DFT results

According to HSE06, antimony substituting for tellurium (site 3 of 4) in a sheet of Hf5Se6Te4 (substituted fraction x = 1/8) (remark: doubtful) has an electron work function of 5.51 eV. At the PBEsol level, Br substituting for Te (next to 3 Bi) in a sheet of BiSbSeTe2 (25% Br) (remark: doubtful) shows an electron work function of 4.10 eV. According to HSE06, mercury substituting for lithium in LiSbF6 (lithium hexafluoroantimonate(V)) (space group R-3, No. 148) (substituted fraction x = 1/4) has a calculated maximum gap around the Fermi energy of 4.305 eV, a calculated energy gap between occupied and unoccupied states of 0.983 eV, a total spin moment per cell of 1 Bohr magnetons and a largest local magnetic moment (spin contribution) of 0.531 Bohr magnetons. According to BLYP, SnGe6Se5Te2 (space group Imm2, No. 44) (remark: doubtful: it includes the strain energy of another functional's geometry) has a formation energy per atom of -0.17 eV per atom.